Calculated properties

In2S (space group R-3m), Pb substituting for In (3-fold site), 1 in 16 by HSE06 (remark: doubtful: it includes the strain energy of another functional's geometry) => substitution energy 0.38 eV
Ni5GaBi (space group P4/mmm), In substituting for Bi, 1 in 4 by r2SCAN+SOC (remark: doubtful: it includes the strain energy of another functional's geometry) => substitution energy -0.42 eV
K2CuNbS4 (space group Fddd), Zn substituting for Cu, 1 in 4 by PET-OMat-S (machine-learned potential) => substitution energy 0.17 eV
CdZn3Te4 (space group P1), Al substituting for Cd, 1 in 4 by PBEsol (remark: doubtful) => substitution energy 0.79 eV